With r2SCAN+D3(BJ), we obtain for C4H12Ag2N4O8Pt in P21/c, monoclinic a theoretical band gap of 1.64 eV. Calculations on NaSrHgBi in F-43m, cubic ((001) in-plane biaxial strain of -3%) with mTASK yield a hole mass (harmonic mean over directions) of 0.235 m_e.